Q: What does LDA give for a (001) superlattice of perovskite BaTiO3 and BaZrO3 (1 and 1 cation planes in turn, stress-free, space group Pmc21, pseudocubic axes a ≤ b, single domain at 0 K and fixed strain) (remark: the same calculation in r2SCAN+rVV10 missed its lab check; the cell is polar, so this may be a frozen ferroelectric's response)?
A: The lowest eigenvalue of ε(0) is 29.7, the intermediate principal static dielectric constant is 37.7 and the largest principal component of the total (electronic + ionic) static dielectric tensor is 57.4.

Q: What does LDA give for GdScO3 with the perovskite structure ((111) film at 0% biaxial strain, space group Pnma, pseudocubic axes a ≤ b ≤ c, single domain at 0 K and fixed strain) (remark: not checked against measurements; functionals give different space groups)?
A: The lowest eigenvalue of ε(0) is 22.4, the intermediate principal static dielectric constant is 28.4 and the largest principal component of the total (electronic + ionic) static dielectric tensor is 29.6.

Q: What does LDA give for V/Li co-substituted rutile TiO2 (3 V and 1 Li per 16 f.u., each replacing one Ti) (lowest-energy ordering found, stress-free Cm structure, ideal rutile setting with a ≤ b, clamped single-domain response at 0 K) (remark: the same calculation in r2SCAN+rVV10 missed its lab check; functionals disagree on whether it's polar; the cell is polar, so this may be a frozen ferroelectric's response; undoped rutile TiO2 comes out much too soft)?
A: The lowest eigenvalue of ε(0) is 84.7, the intermediate principal static dielectric constant is 157 and the largest principal component of the total (electronic + ionic) static dielectric tensor is 293.

Task: estimate the LDA result for a perovskite cell of 8 CaTiO3 units with co-substitution of 1 Ca by Sr and 1 Ti by Zr (single quasirandom supercell, lattice fixed at its zero-stress parameters, P1 symmetry, a ≤ b ≤ c in pseudocubic notation, single-domain state at 0 K) (remark: the same calculation in r2SCAN+rVV10 missed its lab check; the perovskite cell's tilts and polarity may come from its cation order; the cell is polar, so this may be a frozen ferroelectric's response; r2SCAN+rVV10 overestimates undoped CaTiO3's permittivity).
Answer: lowest eigenvalue of ε(0) 104, intermediate principal static dielectric constant 217 and largest principal component of the total (electronic + ionic) static dielectric tensor 254

Task: estimate the r2SCAN+rVV10 with PBEsol's Born charges and ε∞ result for a perovskite cell of 8 BaTiO3 units with co-substitution of 2 Ba by Na and 2 Ti by Ta (one SQS configuration, stress-free cell, SG Cm, axes ordered a ≤ b ≤ c (pseudocubic), single domain, 0 K, fixed strain) (remark: this method missed its lab check; the cell is polar, so this may be a frozen ferroelectric's response; its force constants are noisier than usual).
Answer: lowest eigenvalue of ε(0) 37.5, intermediate principal static dielectric constant 64.7 and largest principal component of the total (electronic + ionic) static dielectric tensor 83.6

Q: What does r2SCAN+rVV10 with PBEsol's Born charges and ε∞ give for Be/Sb co-substituted rutile TiO2 (1 Be and 2 Sb per 16 f.u., each replacing one Ti) (lowest-energy ordering found, stress-free lattice, symmetry P1, ideal rutile axes chosen so that a ≤ b, single domain, mechanically clamped response at 0 K) (remark: this method missed its lab check; the rutile cell is partly reconstructed; the rutile cell can't hold a distortion that may lower it; the cell is polar, so this may be a frozen ferroelectric's response; undoped rutile TiO2 comes out much too soft)?
A: The lowest eigenvalue of ε(0) is 72.0, the intermediate principal static dielectric constant is 107 and the largest principal component of the total (electronic + ionic) static dielectric tensor is 144.

Q: What does LDA give for a (101) superlattice of rutile TiO2 and SnO2 (1 and 3 cation planes in turn, stress-free, space group Pc, the ideal rutile cell's axes, single domain at 0 K and fixed strain) (remark: the same calculation in r2SCAN+rVV10 missed its lab check; undoped rutile TiO2 comes out much too soft)?
A: The lowest eigenvalue of ε(0) is 14.7, the intermediate principal static dielectric constant is 28.0 and the largest principal component of the total (electronic + ionic) static dielectric tensor is 34.3.

Q: What does PBEsol give for a BaTiO3/BaSnO3 superlattice (perovskite structure, (111) orientation) (superlattice of 3 and 1 alternating cation planes, stress-free, C2, pseudocubic a ≤ b ≤ c, clamped single domain at 0 K) (remark: the same calculation in r2SCAN+rVV10 missed its lab check; a very soft mode makes the permittivity uncertain normal to the layers; functionals disagree on whether it's polar; the cell is polar, so this may be a frozen ferroelectric's response)?
A: The lowest eigenvalue of ε(0) is 68.4, the intermediate principal static dielectric constant is 72.3 and the largest principal component of the total (electronic + ionic) static dielectric tensor is 800.

Q: What does r2SCAN+rVV10 with PBEsol's Born charges and ε∞ give for rock-salt MgO:Y with 2 Y_Mg and 1 Mg vacancy in 16 formula units (most stable configuration found, fully relaxed, C2 symmetry, pseudocubic a ≤ b ≤ c, clamped single-domain values at 0 K) (remark: this method missed its lab check; r2SCAN+rVV10 misses the rise in permittivity seen in real (Be,Mg)O films)?
A: The lowest eigenvalue of ε(0) is 11.6, the intermediate principal static dielectric constant is 13.1 and the largest principal component of the total (electronic + ionic) static dielectric tensor is 14.7.

Q: What does PBEsol give for rutile-phase TiO2 with 3 boron substituted for titanium and 1 interstitial boron for every 16 formula units (lowest-energy ordering found, stress-free lattice, symmetry P1, ideal rutile axes chosen so that a ≤ b, single domain, mechanically clamped response at 0 K) (remark: the same calculation in r2SCAN+rVV10 missed its lab check; the rutile cell can't hold a distortion that may lower it; the cell is polar, so this may be a frozen ferroelectric's response; undoped rutile TiO2 comes out much too soft)?
A: The lowest eigenvalue of ε(0) is 49.2, the intermediate principal static dielectric constant is 56.5 and the largest principal component of the total (electronic + ionic) static dielectric tensor is 127.

Task: estimate the LDA result for a perovskite cell of 8 BaTiO3 units with co-substitution of 1 Ba by La and 1 Ti by Al (one special quasirandom structure, stress-free geometry, space group R3m, pseudocubic a ≤ b ≤ c, mechanically clamped single domain at 0 K) (remark: the same calculation in r2SCAN+rVV10 missed its lab check; the cell is polar, so this may be a frozen ferroelectric's response).
Answer: lowest eigenvalue of ε(0) 137, intermediate principal static dielectric constant 226 and largest principal component of the total (electronic + ionic) static dielectric tensor 226

Q: What does LDA give for Ruddlesden-Popper-type Sr4Ti3O10 with 1 La and 1 Sc substituting for Sr and Ti, respectively, per 2 formula units (lowest-energy ordering found, zero-stress cell, space group P1, in-plane axes of the ideal RP cell labeled a ≤ b, single domain at 0 K under fixed strain) (remark: the same calculation in r2SCAN+rVV10 missed its lab check; the Ruddlesden-Popper cell can't hold tilts that may lower it; the cell is polar, so this may be a frozen ferroelectric's response)?
A: The lowest eigenvalue of ε(0) is 29.7, the intermediate principal static dielectric constant is 81.1 and the largest principal component of the total (electronic + ionic) static dielectric tensor is 103.

Task: estimate the LDA result for Ce-doped BaTiO3 perovskite (1 Ce replacing Ti per 8 f.u.) (fully relaxed, space group R3m, pseudocubic a ≤ b ≤ c, single-domain response at constant strain, 0 K) (remark: the same calculation in r2SCAN+rVV10 missed its lab check; the cell is polar, so this may be a frozen ferroelectric's response).
Answer: lowest eigenvalue of ε(0) 28.0, intermediate principal static dielectric constant 44.9 and largest principal component of the total (electronic + ionic) static dielectric tensor 44.9

Q: What does PBEsol give for Ruddlesden-Popper-type Sr4Ti3O10 with hafnium substituting for 2 of the titanium atoms in 2 formula units (lowest-energy arrangement found, stress-free, space group P21/c, axes of the ideal Ruddlesden-Popper cell with a ≤ b, single domain at 0 K, clamped strain) (remark: the same calculation in r2SCAN+rVV10 missed its lab check; the Ruddlesden-Popper cell can't hold tilts that may lower it; functionals disagree over twofold along one direction)?
A: The lowest eigenvalue of ε(0) is 26.9, the intermediate principal static dielectric constant is 84.7 and the largest principal component of the total (electronic + ionic) static dielectric tensor is 102.

Q: What does r2SCAN+rVV10 with PBEsol's Born charges and ε∞ give for perovskite LaLuO3 ((111) film at -2% biaxial strain, space group P21/c, pseudocubic axes a ≤ b ≤ c, single domain at 0 K and fixed strain) (remark: not checked against measurements)?
A: The lowest eigenvalue of ε(0) is 24.3, the intermediate principal static dielectric constant is 27.2 and the largest principal component of the total (electronic + ionic) static dielectric tensor is 29.9.

Task: estimate the LDA result for a perovskite BaTiO3 supercell of 8 formula units with 2 O replaced by N and another 1 O removed (most stable configuration found, fully relaxed, P1 symmetry, pseudocubic a ≤ b ≤ c, clamped single-domain values at 0 K) (remark: the same calculation in r2SCAN+rVV10 missed its lab check; a very soft mode makes the permittivity uncertain along one axis; functionals disagree over twofold along one direction; the cell is polar, so this may be a frozen ferroelectric's response).
Answer: lowest eigenvalue of ε(0) 45.7, intermediate principal static dielectric constant 83.6 and largest principal component of the total (electronic + ionic) static dielectric tensor 830

Q: What does r2SCAN+rVV10 with PBEsol's Born charges and ε∞ give for Zn-substituted rocksalt CaO (4 Zn_Ca per 16-f.u. cell) (single quasirandom supercell, lattice fixed at its zero-stress parameters, P1 symmetry, a ≤ b ≤ c in pseudocubic notation, single-domain state at 0 K) (remark: this method missed its lab check; functionals give different space groups; its force constants are noisier than usual)?
A: The lowest eigenvalue of ε(0) is 21.4, the intermediate principal static dielectric constant is 27.7 and the largest principal component of the total (electronic + ionic) static dielectric tensor is 35.1.